DFT results

band alignment (HSE06, as a correction to r²SCAN+rVV10) run on trigonal Dy₃CdO₂B₂H₈Br₄F (0001) [P3, trigonal] (remark: 4f levels left out) finished: barrier height min(Φe, Φh) from GaAs at the HSE06 level = 0.65 eV, hole barrier height Φh from GaAs (HSE06, most stable facet) = 2.96 eV, ΔEc relative to GaAs (HSE06, most stable surface) = 0.65 eV
band alignment (HSE06, as a correction to r²SCAN+rVV10) run on rhombohedral Pb₃O₄H₂ (112̄0) [R3c, rhombohedral] finished: barrier height min(Φe, Φh) from GaAs at the HSE06 level = 0.06 eV, hole barrier height Φh from GaAs (HSE06, most stable facet) = 0.06 eV, ΔEc relative to GaAs (HSE06, most stable surface) = 1.45 eV